DFT results

Within r2SCAN+D3(BJ), Al1 B2 N2 P1 (No. 187) (remark: doubtful: the gap is so narrow that the bands may be inverted) is found to have a hole conductivity effective mass (directional harmonic mean) of 0.090 m₀.
S2 Sn1 Zn1 (No. 187) was studied in vdW-DF2, where its hole conductivity effective mass (directional harmonic mean) equals 1.967 m₀.
Within r2SCAN+rVV10, Hf1 O6 Zr2 (No. 5) (uniaxial strain ∥ [100]: +2.4%) (remark: doubtful) is found to have a hole conductivity effective mass (directional harmonic mean) of 2.174 m₀.
A two-dimensional (2D) nanosheet of ordered Cd₀.₅Zn₀.₅Br₂ was studied in GLLB-SC (remark: doubtful), where its hole conductivity effective mass (directional harmonic mean) equals 1.059 m₀.